Relaxed structures from a DFT study of randomly placed Mn atoms on Ru sites in Ru (P63/mmc); 3.1 per 100 lattice sites, begun with parallel moments

They can include metastable forms, forms that only their symmetry keeps from distorting, and reference structures, such as a clean host or a free molecule. Many lattices were held, and may come from another functional. Learned potentials proposed many of the starting structures, and made any amorphous part.

A periodic cell (6 Mn and 186 Ru atoms, net moment 1 μB), relaxed in PBEsol with the lattice free:
192
Lattice="5.3627 -9.2878 -8.4437 10.7254 0.0008 8.4428 -5.3633 -9.2873 8.4428" pbc="T T T"
Ru 5.387 -10.826 -5.257
Ru 4.026 -8.514 -5.273
Ru 6.703 -8.537 -5.248
Ru 2.682 -12.384 -3.17
Ru 5.379 -12.365 -3.17
Ru 4.043 -10.057 -3.168
Ru 9.385 -10.07 -3.191
Ru 2.679 -7.738 -3.16
Ru 4.022 -5.423 -3.158
Mn 6.702 -10.037 -3.149
Ru 5.39 -7.776 -3.137
Ru 8.016 -7.779 -3.141
Ru 2.685 -15.477 -1.057
Ru 1.34 -13.157 -1.055
Ru 6.705 -13.155 -1.063
Ru 4.024 -13.15 -1.061
Ru 2.683 -10.831 -1.057
Ru 5.391 -10.797 -1.085
Ru 8.017 -10.798 -1.09
Ru 10.724 -10.836 -1.069
Ru 4.038 -8.513 -1.055
Mn 6.701 -8.538 -1.082
Ru 9.366 -8.52 -1.059
Ru 12.065 -8.52 -1.06
Ru 2.672 -6.17 -1.052
Ru 5.376 -6.208 -1.054
Ru 8.03 -6.21 -1.055
Ru 1.323 -8.502 -1.033
Mn 1.34 -3.871 -1.05
Ru 4.006 -3.875 -1.049
Ru 5.364 -12.377 1.045
Ru 8.043 -12.375 1.042
Ru 10.729 -12.383 1.045
Ru 4.025 -10.06 1.048
Ru 9.382 -10.061 1.047
Ru 6.702 -10.039 1.024
Ru 8.022 -7.752 1.029
Ru 2.66 -7.731 1.049
Ru 5.379 -7.75 1.03
Ru 1.334 -5.413 1.033
Ru 0.018 -3.104 1.031
Ru 2.662 -3.109 1.036
Ru 0.003 -17.033 1.06
Ru 2.68 -17.032 1.06
Ru 1.342 -14.708 1.06
Ru 4.021 -14.702 1.055
Ru 6.703 -14.705 1.052
Ru -0.001 -12.383 1.057
Ru 2.679 -12.381 1.053
Ru 12.068 -10.066 1.051
Ru 14.751 -10.068 1.054
Ru 1.328 -10.043 1.053
Mn 0.003 -7.74 1.052
Ru 10.724 -7.74 1.052
Ru 13.406 -7.742 1.056
Ru 4.022 -5.417 1.056
Ru 6.702 -5.414 1.059
Ru 9.383 -5.418 1.059
Ru 5.364 -3.076 1.082
Ru 1.342 -0.775 1.063
Ru -1.322 -8.503 3.143
Ru 1.323 -8.5 3.141
Ru 0.002 -6.211 3.137
Ru 4.03 -17.818 3.171
Ru 0.002 -15.487 3.177
Ru 2.68 -15.488 3.173
Ru 5.362 -15.482 3.167
Ru 8.042 -15.482 3.164
Ru -1.346 -13.159 3.174
Ru 1.341 -13.16 3.169
Ru 4.018 -13.157 3.165
Ru 6.702 -13.155 3.16
Ru 9.383 -13.156 3.161
Ru 12.069 -13.156 3.161
Ru 0 -10.836 3.168
Ru 2.68 -10.832 3.163
Ru 5.363 -10.832 3.161
Ru 8.042 -10.831 3.16
Ru 10.727 -10.834 3.16
Ru 13.411 -10.838 3.165
Ru 4.024 -8.51 3.157
Ru 6.7 -8.511 3.157
Ru 9.382 -8.509 3.16
Ru 12.064 -8.513 3.166
Ru 2.68 -6.184 3.16
Ru 5.363 -6.19 3.164
Ru 8.043 -6.192 3.166
Ru 10.727 -6.187 3.172
Ru 13.404 -6.19 3.174
Ru -1.334 -3.867 3.16
Ru 1.342 -3.87 3.158
Ru 9.367 -3.858 3.195
Ru 4.029 -3.846 3.167
Ru 6.713 -3.84 3.188
Mn 5.365 -1.551 3.168
Ru 2.679 -1.544 3.186
Ru 5.36 -17.031 5.278
Ru 8.042 -17.032 5.274
Ru 1.34 -14.709 5.281
Ru 4.021 -14.713 5.28
Ru 6.704 -14.706 5.276
Ru 9.383 -14.706 5.275
Ru 12.065 -14.705 5.274
Ru -2.702 -12.397 5.307
Ru -0.004 -12.384 5.283
Ru 2.677 -12.383 5.28
Ru 5.359 -12.385 5.275
Ru 8.044 -12.382 5.275
Ru 10.726 -12.383 5.273
Ru -1.341 -10.062 5.28
Ru 1.337 -10.059 5.275
Ru 4.022 -10.058 5.274
Ru 6.702 -10.06 5.275
Ru 9.387 -10.055 5.275
Ru 12.069 -10.055 5.276
Ru -2.676 -7.739 5.274
Ru -0.001 -7.742 5.272
Ru 2.68 -7.737 5.271
Ru 5.364 -7.734 5.273
Ru 8.045 -7.738 5.276
Ru 10.726 -7.734 5.283
Ru -1.336 -5.415 5.27
Ru 1.338 -5.418 5.27
Ru 4.02 -5.409 5.268
Ru 6.715 -5.397 5.27
Ru 9.373 -5.403 5.279
Ru 12.065 -5.397 5.306
Ru 2.67 -3.078 5.274
Ru 5.383 -3.072 5.251
Mn 8.041 -3.093 5.277
Ru 10.725 -3.103 5.302
Ru 6.688 -0.803 5.253
Ru 9.384 -17.807 7.387
Ru 5.362 -15.479 7.389
Ru 8.044 -15.481 7.389
Ru 10.725 -15.482 7.39
Ru 1.335 -13.157 7.393
Ru 4.015 -13.163 7.391
Ru 6.703 -13.156 7.39
Ru 9.383 -13.158 7.388
Ru -2.693 -10.854 7.394
Ru -0.001 -10.834 7.398
Ru 2.676 -10.835 7.393
Ru 5.361 -10.837 7.39
Ru 8.046 -10.83 7.391
Ru 10.727 -10.832 7.387
Ru -4.021 -8.516 7.391
Ru -1.342 -8.52 7.394
Ru 1.338 -8.517 7.39
Ru 4.023 -8.512 7.387
Ru 6.705 -8.512 7.388
Ru 9.407 -8.497 7.411
Ru -0.001 -6.191 7.387
Ru 2.68 -6.188 7.382
Ru 5.361 -6.184 7.381
Ru 8.044 -6.189 7.384
Ru 10.732 -6.19 7.407
Ru 4.026 -3.861 7.376
Ru 6.724 -3.856 7.356
Ru 9.388 -3.864 7.367
Ru 8.04 -1.57 7.361
Ru 10.738 -1.564 7.389
Ru 6.703 -14.704 9.502
Ru 9.385 -14.707 9.504
Ru 2.679 -12.383 9.508
Ru 5.358 -12.385 9.503
Ru 8.045 -12.38 9.501
Ru -1.328 -10.078 9.527
Ru 1.323 -10.075 9.528
Ru 4.019 -10.063 9.504
Ru 6.701 -10.062 9.502
Ru 9.398 -10.043 9.499
Ru -0.002 -7.741 9.5
Ru 2.682 -7.741 9.499
Ru 5.366 -7.739 9.497
Ru 8.065 -7.736 9.497
Ru 4.02 -5.415 9.493
Ru 6.705 -5.414 9.492
Ru 9.393 -5.432 9.493
Ru 8.048 -3.098 9.486
Ru 6.701 -13.156 11.622
Ru 2.66 -10.859 11.634
Ru 5.359 -10.838 11.615
Ru 8.042 -10.836 11.613
Ru 1.327 -8.532 11.613
Ru 4.023 -8.516 11.612
Ru 6.704 -8.513 11.607
Ru 5.362 -6.193 11.607
Ru 8.045 -6.189 11.604
Ru 4.012 -10.084 13.721
Ru 6.702 -10.063 13.724
Ru 5.361 -7.743 13.721

A periodic cell (6 Mn and 186 Ru atoms, net moment 0.2 μB), relaxed in PBEsol with the lattice free:
192
Lattice="-8.0311 9.2714 -4.2265 -2.6787 4.634 12.6793 10.7312 9.2896 -0.0042" pbc="T T T"
Ru -6.695 8.498 -3.168
Ru -5.351 10.822 -3.169
Ru -2.672 10.829 -3.171
Ru -1.327 13.145 -3.173
Ru -4.023 13.162 -3.175
Ru 0.01 15.47 -3.172
Ru 2.693 15.467 -3.17
Ru 1.351 17.787 -3.171
Ru -1.33 5.412 -1.052
Ru -2.67 7.729 -1.053
Ru 0.031 7.73 -1.059
Mn 2.707 7.729 -1.058
Ru -6.688 10.043 -1.054
Ru -4.009 10.047 -1.055
Ru 1.366 10.037 -1.056
Ru 4.016 10.016 -1.08
Ru -1.33 10.052 -1.057
Ru 6.707 10.061 -1.06
Ru -5.348 12.372 -1.062
Ru -2.666 12.373 -1.062
Ru 0.016 12.369 -1.058
Ru 2.699 12.374 -1.058
Ru 5.369 12.37 -1.054
Ru 8.051 12.381 -1.058
Ru -1.325 14.691 -1.062
Ru 1.353 14.696 -1.056
Ru 4.039 14.694 -1.052
Ru 2.7 17.013 -1.054
Ru -4.018 5.404 -1.049
Ru 1.378 5.455 -1.033
Ru -5.352 7.727 -1.049
Ru -0.002 17.025 -1.037
Mn 2.689 6.214 1.035
Ru 1.377 8.471 1.028
Ru 4.003 8.475 1.025
Ru -2.657 15.478 1.047
Mn -1.323 17.78 1.049
Ru 0.002 1.55 1.058
Ru -1.342 3.863 1.06
Ru 1.355 3.886 1.052
Ru -2.674 6.179 1.061
Ru 0.024 6.188 1.053
Ru 5.345 6.202 1.052
Ru -6.679 8.486 1.082
Ru -4.031 8.489 1.08
Ru -1.332 8.501 1.054
Ru 6.699 8.513 1.055
Ru -8.032 10.813 1.058
Ru -5.35 10.82 1.057
Ru -2.671 10.819 1.057
Ru 0.01 10.817 1.053
Ru 2.693 10.825 1.051
Ru 5.367 10.838 1.075
Ru 8.045 10.831 1.057
Ru -6.689 13.139 1.051
Ru -4.007 13.145 1.05
Ru -1.326 13.139 1.054
Ru 1.353 13.145 1.058
Ru 4.051 13.136 1.08
Ru 6.691 13.136 1.081
Ru 0 15.48 1.052
Ru 2.696 15.462 1.061
Ru 5.375 15.487 1.08
Ru 1.338 17.785 1.056
Ru 1.366 5.429 3.142
Ru 4.011 5.433 3.142
Ru 2.691 7.72 3.139
Ru -2.644 17.021 3.139
Ru 0.004 17.02 3.143
Ru 0.002 3.095 3.168
Ru -4.033 5.409 3.17
Ru -1.333 5.409 3.167
Mn -5.354 7.729 3.172
Ru -2.693 7.723 3.169
Ru 0.01 7.732 3.164
Ru 5.382 7.75 3.184
Ru -6.677 10.028 3.169
Ru -4.02 10.032 3.171
Ru -1.329 10.048 3.169
Ru 1.355 10.049 3.162
Ru 4.037 10.07 3.163
Ru 6.701 10.056 3.184
Ru 9.39 10.063 3.169
Ru -8.028 12.361 3.166
Ru -5.346 12.368 3.167
Ru -2.667 12.367 3.171
Ru 0.018 12.368 3.169
Ru 2.714 12.373 3.168
Mn 5.373 12.372 3.168
Ru 8.03 12.377 3.17
Ru -4.003 14.691 3.164
Ru -1.323 14.688 3.166
Ru 1.355 14.693 3.167
Ru 4.055 14.695 3.17
Ru 2.719 17.005 3.165
Ru 1.361 19.33 3.162
Ru -1.341 3.858 5.279
Ru -2.677 6.178 5.277
Ru 0.007 6.182 5.276
Ru 2.687 6.191 5.271
Ru -4.031 8.488 5.26
Ru -1.333 8.502 5.279
Ru 1.351 8.504 5.277
Ru 4.046 8.511 5.272
Ru -8.032 10.812 5.279
Ru -5.351 10.817 5.281
Ru -2.67 10.819 5.285
Ru 0.01 10.825 5.285
Ru 2.69 10.828 5.278
Ru 5.374 10.83 5.256
Ru 8.04 10.812 5.276
Ru -9.372 13.131 5.28
Ru -6.69 13.137 5.281
Ru -4.008 13.141 5.282
Ru -1.324 13.139 5.285
Ru 1.353 13.144 5.285
Ru 4.048 13.134 5.254
Ru 6.689 13.139 5.251
Ru -5.347 15.463 5.278
Ru -2.666 15.465 5.277
Ru 0.015 15.462 5.282
Ru 2.693 15.459 5.279
Ru 5.374 15.486 5.255
Ru -4.003 17.782 5.276
Ru -1.324 17.781 5.273
Ru 1.356 17.78 5.274
Ru 4.054 17.774 5.256
Ru 0.014 20.099 5.274
Ru -1.335 5.408 7.391
Ru 1.348 5.416 7.392
Ru -5.353 7.724 7.39
Ru -2.674 7.731 7.394
Ru 0.01 7.733 7.395
Ru 2.691 7.737 7.39
Ru -6.691 10.038 7.396
Ru -4.01 10.045 7.397
Ru 6.708 10.04 7.362
Ru -1.325 10.055 7.401
Ru 1.349 10.057 7.398
Ru 4.032 10.061 7.39
Ru -8.029 12.363 7.397
Ru -5.346 12.364 7.397
Ru -2.661 12.368 7.404
Ru 0.032 12.381 7.425
Ru 2.677 12.383 7.417
Ru 5.371 12.373 7.385
Ru 8.047 12.378 7.385
Ru -6.685 14.687 7.396
Ru -4.007 14.69 7.396
Ru -1.324 14.686 7.398
Ru 1.354 14.67 7.418
Ru 4.037 14.691 7.39
Ru 6.713 14.695 7.386
Ru -5.345 17.014 7.394
Ru -2.663 17.011 7.392
Ru 0.018 17.008 7.396
Ru 2.698 17.008 7.394
Ru -1.323 19.329 7.394
Ru 1.358 19.33 7.391
Ru 0.016 21.651 7.391
Ru -2.676 6.184 9.507
Ru 0.003 6.185 9.507
Ru -4.015 8.5 9.511
Ru -1.329 8.51 9.513
Ru 1.343 8.512 9.511
Ru -8.036 10.812 9.512
Ru -5.353 10.815 9.512
Ru -2.668 10.82 9.514
Ru 2.671 10.842 9.508
Ru 5.369 10.827 9.503
Ru 0.025 10.866 9.54
Ru -6.688 13.134 9.511
Ru -4.006 13.141 9.511
Ru -1.285 13.133 9.536
Mn 1.331 13.131 9.526
Ru 4.009 13.149 9.508
Ru 6.704 13.149 9.503
Ru 0.021 15.441 9.51
Ru 2.683 15.443 9.508
Ru -2.668 15.458 9.51
Ru 5.371 15.467 9.504
Ru -1.326 17.778 9.507
Ru 1.355 17.782 9.506
Ru 4.033 17.779 9.507
Ru -1.335 5.411 11.622
Ru -2.672 7.735 11.624
Ru 0.007 7.735 11.622
Ru 1.321 10.09 11.646
Ru 4.026 10.059 11.618
Ru 2.647 12.381 11.594
Ru 5.364 12.376 11.616
Ru 6.714 14.7 11.619

A periodic cell (6 Mn and 186 Ru atoms, net moment 0.1 μB), relaxed in PBEsol with the lattice free:
192
Lattice="1.3382 -2.3191 12.661 -12.0801 -6.9746 0.0007 6.6951 -11.596 -4.2209" pbc="T T T"
Ru -5.391 -17.03 -3.167
Ru -2.706 -17.024 -3.167
Ru -4.045 -14.709 -3.168
Ru -1.354 -14.704 -3.163
Ru 1.326 -14.7 -3.155
Ru -0.009 -12.381 -3.16
Ru 4.012 -10.057 -3.16
Ru 2.685 -12.386 -3.136
Ru 5.33 -12.38 -3.139
Ru -4.042 -17.795 -1.053
Ru -5.379 -15.478 -1.054
Ru -2.692 -15.474 -1.052
Ru -6.717 -13.157 -1.053
Ru -4.032 -13.155 -1.053
Ru -1.345 -13.151 -1.053
Mn 4.015 -13.143 -1.05
Ru -8.056 -10.835 -1.055
Ru 1.335 -8.51 -1.052
Ru -0.005 -6.188 -1.052
Ru 2.68 -6.186 -1.054
Ru 1.34 -3.866 -1.055
Ru 0.01 -15.457 -1.03
Ru 1.354 -13.167 -1.029
Ru -5.369 -10.829 -1.049
Ru -2.688 -10.828 -1.05
Ru -0.003 -10.829 -1.048
Ru 2.704 -10.833 -1.03
Ru 5.329 -10.828 -1.031
Ru -6.705 -8.512 -1.047
Ru -4.01 -8.501 -1.025
Ru -1.366 -8.501 -1.031
Ru 4.018 -8.525 -1.033
Ru -2.689 -6.212 -1.03
Ru 2.689 -12.387 1.031
Ru 5.321 -12.368 1.033
Ru -5.407 -17.028 1.054
Ru -2.71 -17.025 1.059
Ru -6.734 -14.725 1.055
Ru -4.042 -14.704 1.055
Ru -1.339 -14.697 1.056
Mn 1.325 -14.693 1.052
Ru -8.065 -12.387 1.055
Ru -5.378 -12.384 1.057
Ru -2.697 -12.381 1.056
Ru -0.006 -12.396 1.053
Ru -9.404 -10.068 1.058
Ru -6.72 -10.065 1.059
Ru 1.348 -10.056 1.052
Mn 4.006 -10.058 1.052
Ru -4.022 -10.024 1.081
Ru -1.364 -10.046 1.057
Mn -2.714 -7.754 1.077
Ru 2.673 -7.755 1.053
Ru -10.745 -7.748 1.058
Ru -8.056 -7.743 1.06
Ru -5.332 -7.748 1.084
Ru -0.034 -7.738 1.056
Ru -6.715 -5.423 1.062
Ru -4.026 -5.435 1.062
Ru -1.362 -5.439 1.061
Ru 1.329 -5.419 1.056
Ru -2.693 -3.078 1.085
Ru -0.011 -3.102 1.059
Ru 0.007 -15.455 3.141
Ru 2.654 -15.452 3.136
Ru 1.337 -13.162 3.135
Ru 2.692 -10.817 3.134
Ru 5.338 -10.814 3.139
Mn -4.008 -8.498 3.143
Ru -1.392 -8.501 3.137
Ru 4.016 -8.523 3.139
Ru -2.702 -6.228 3.141
Ru -4.043 -17.814 3.186
Ru -1.357 -17.788 3.164
Ru -5.377 -15.476 3.166
Ru -2.695 -15.473 3.165
Ru -6.717 -13.154 3.163
Ru -4.033 -13.154 3.164
Ru -1.349 -13.148 3.162
Ru 4.015 -13.141 3.158
Ru 6.71 -13.128 3.183
Ru -8.057 -10.836 3.168
Ru -5.364 -10.813 3.163
Ru -2.696 -10.811 3.164
Ru -0.005 -10.827 3.156
Ru -9.393 -8.515 3.167
Ru -6.692 -8.513 3.165
Ru 1.33 -8.508 3.16
Ru -8.053 -6.192 3.171
Ru -5.356 -6.202 3.167
Ru -0.009 -6.184 3.162
Ru 2.679 -6.184 3.162
Ru -1.357 -3.852 3.167
Ru 1.337 -3.863 3.167
Ru -4.033 -3.841 3.188
Ru -0.018 -1.549 3.167
Ru -2.717 -7.747 5.246
Mn -4.051 -19.345 5.277
Ru -5.384 -17.046 5.273
Ru -2.713 -17.042 5.276
Ru -0.02 -17.016 5.272
Ru -6.729 -14.71 5.271
Ru -4.042 -14.703 5.275
Ru -1.358 -14.702 5.273
Ru 1.326 -14.696 5.267
Ru 4.005 -14.696 5.27
Ru -8.066 -12.389 5.275
Ru -5.38 -12.382 5.273
Ru -2.7 -12.381 5.273
Ru -0.012 -12.381 5.27
Ru 2.669 -12.375 5.27
Ru 5.368 -12.368 5.274
Ru -9.409 -10.062 5.279
Ru -6.721 -10.062 5.274
Ru -1.357 -10.054 5.27
Ru 1.328 -10.057 5.269
Ru 4.009 -10.055 5.265
Ru -4.038 -10.039 5.251
Ru -5.359 -7.751 5.252
Ru -10.746 -7.749 5.28
Ru -8.061 -7.744 5.276
Ru -0.022 -7.735 5.268
Ru 2.668 -7.737 5.27
Ru -6.705 -5.407 5.274
Ru -4.043 -5.405 5.268
Ru -1.358 -5.42 5.267
Ru 1.326 -5.414 5.275
Ru -2.71 -3.074 5.251
Ru -0.015 -3.092 5.276
Ru -4.041 -17.816 7.363
Ru -1.356 -17.792 7.383
Ru -5.379 -15.477 7.382
Ru -2.696 -15.474 7.385
Ru -0.01 -15.469 7.386
Ru 2.674 -15.467 7.389
Ru -6.718 -13.154 7.386
Ru -4.036 -13.152 7.387
Ru -1.349 -13.149 7.385
Ru 1.335 -13.148 7.385
Ru 4.017 -13.148 7.383
Ru 6.712 -13.134 7.364
Ru -8.058 -10.833 7.388
Ru -5.372 -10.83 7.384
Ru -2.692 -10.827 7.383
Ru -0.009 -10.828 7.383
Ru 2.676 -10.826 7.384
Ru 5.356 -10.824 7.382
Ru -9.414 -8.504 7.411
Ru -6.713 -8.513 7.386
Ru -4.031 -8.509 7.38
Ru -1.354 -8.506 7.384
Ru 1.332 -8.508 7.383
Ru 4.017 -8.505 7.382
Ru -5.367 -6.192 7.38
Ru -2.688 -6.187 7.381
Ru -0.008 -6.186 7.383
Ru 2.676 -6.183 7.385
Ru -1.347 -3.863 7.383
Ru 1.336 -3.862 7.387
Ru -5.388 -17.032 9.496
Ru -6.727 -14.707 9.495
Ru -4.042 -14.706 9.495
Ru -1.358 -14.703 9.497
Ru -8.067 -12.386 9.495
Ru -5.381 -12.383 9.498
Ru -2.698 -12.379 9.498
Ru -0.017 -12.378 9.499
Ru 2.671 -12.379 9.501
Ru -9.419 -10.051 9.498
Ru -6.721 -10.063 9.496
Ru -4.035 -10.061 9.499
Ru -1.357 -10.059 9.502
Ru 1.324 -10.059 9.497
Ru 4.01 -10.057 9.496
Ru -8.08 -7.742 9.497
Ru -5.38 -7.742 9.496
Ru -2.696 -7.74 9.499
Ru -0.016 -7.739 9.499
Ru 2.668 -7.736 9.495
Ru -4.034 -5.417 9.494
Ru -1.351 -5.415 9.496
Ru 1.329 -5.416 9.498
Ru 0.002 -3.08 9.495
Ru -8.056 -10.834 11.606
Ru -9.415 -8.508 11.585
Ru -6.713 -8.516 11.605
Ru -4.029 -8.513 11.613
Ru -5.366 -6.191 11.607
Ru -2.682 -6.185 11.613
Ru -0.009 -6.185 11.613
Ru -1.342 -3.866 11.614
Ru 1.336 -3.865 11.61
